Computed values

At the r2SCAN level, an Er2Pt(011) slab (space group Pnma) shows an electron work function of 2.92 eV.
At the HSE06 level, LiLa2NbO6 (space group P21/c) shows a theoretical band-gap energy of 5.09 eV.
At the r2SCAN level, Mg5OsP2H6 (space group R-3m) shows a theoretical density of 3.64 g/cc and an atomisation energy per atom of 3.17 eV per atom.
According to r2SCAN+rVV10, a NbMo2Re(010) slab (space group Immm) has an electron work function of 4.63 eV.
According to r2SCAN+rVV10, YInF6 (space group R-3) has an effective hole mass m_h* along the direction of largest mass of 13.86 m_e, a separation ΔE between the top valence band and the next lower band at the hole band edge of 0.09 eV, a closest approach in energy of the next band to the lowest conduction band in the vicinity of the CBM of 2.73 eV and a minimum VB1–VB2 splitting over states near the VBM of 0.00 eV.
At the r2SCAN level, K3VO4·3H2O (space group R3) shows a formation energy per atom of -1.65 eV per atom.
At the r2SCAN level, Y3Pd (space group Pnma) shows a theoretical density of 5.48 g/cc, an energy above the lowest-energy combination of other phases of -12 meV/atom, an atomisation energy per atom of 4.60 eV per atom and a DOS(E_F) of 0.92 per eV per atom.
According to HSE06, Sr3Zr2O7 (space group I4/mmm) has a theoretical band-gap energy of 4.75 eV.